Sr2CaPt7Al2 intermetallic (R-3m, no. 166) was studied in r2SCAN, where its density of electronic states g(E) within roughly 0.4 eV on either side of the Fermi level equals 0.378 states/eV per atom.
The Mg_Zn^× defect (site 2 of 7) in MgS7TeZn7 (P1, no. 1) (calculated in a cell of 32 atoms) was studied in HSE06, where its calculated largest eigenvalue gap in the neighborhood of the Fermi level equals 2.119 eV and its calculated highest occupied to lowest unoccupied eigenvalue gap equals 2.119 eV.